First-principles data

AlAsGa2P2 (P3m1, no. 156), (11-20) face, 3.9 Å thick layer
functional: PBE0@PBE
valence band maximum below the vacuum level: 6.4 eV

MnP-type GeRh, (001) face, 9.7 Å thick layer
functional: PET-MAD-S 1.6 (machine-learned potential)
surface energy: 1.6 J m⁻²

Fe3Co (P4/mmm), Mn substituting for Co, 12.5% Mn
functional: DFT (PBEsol)
cell parameter a: 3.957 Å
unit cell dimension c: 2.793 Å
average distance from the dopant site to its 8 nearest neighbors: 2.413 Å
change in cell volume per atom: -0.384 %

KNbO6PSr (F-43m, no. 216), neutral strontium-site vacancy (V_Sr), periodic cell with 40 atoms
functional: r2SCAN meta-GGA
mean outward NN displacement Δr around the defect: 0.025 Å
maximum host-atom displacement: 0.135 Å